Simulation summary

Compound, Space group, System, Theory, Remark, Result
indium phosphide, -, "Cu on the In site, M_tot = 1 μ_B at q = -1, M_tot = 0 μ_B at q = -2", r²SCAN + one-dimensional multiphonon theory with HSE06 coupling, "other routes probably dominate; such values missed their lab check badly, and real capture can be far faster", "electron-capture cross section of the -1 charge state at 300 K, direct multiphonon process 3.6e-23 cm²"
4H-silicon carbide, P63mc, "Ru on the Si site, at the h site of Si, total magnetic moment 0 μ_B for q = 0 and 1 μ_B for q = -1", DD-r²SCAN + one-dimensional multiphonon theory with HSE06 coupling, "such values missed their lab check badly, and real capture can be far faster", "electron-capture cross section of the 0 charge state at 300 K, direct multiphonon process 1.8e-15 cm²"
CuAu-I ordered InGaAs2, P-4m2, "Cu on the Ga site, M_tot = 1 μ_B at q = -1, M_tot = 0 μ_B at q = -2", DD-r²SCAN + one-dimensional multiphonon theory with HSE06 coupling, "other routes probably dominate; such values missed their lab check badly, and real capture can be far faster", "electron-capture cross section of the -1 charge state at 300 K, direct multiphonon process 1.1e-19 cm²"
zinc blende ZnS, -, "S vacancy, M_tot = 1 μ_B at q = +1, M_tot = 0 μ_B at q = 0", HSE06 + one-dimensional multiphonon theory, "one charge is never the lowest (negative U); one vibration describes it poorly; other routes probably dominate; such values missed their lab check badly, and real capture can be far faster", "electron-capture cross section of the +1 charge state at 300 K, direct multiphonon process 5.5e-16 cm²; electron-capture cross section of the +1 charge state at 150 K, direct multiphonon process 3.3e-18 cm²; electron-capture cross section of the +1 charge state at 450 K, direct multiphonon process 5.5e-15 cm²; electron capture coefficient Cn at 300 K by direct multiphonon capture, initial charge state +1 1.4e-08 cm³/s; Ea of the electron capture cross section around 300 K, defect initially in charge state +1 0.17 eV; direct non-radiative multiphonon capture cross-section for holes at 300 K, defect initially in charge state 0 2.4e-15 cm²"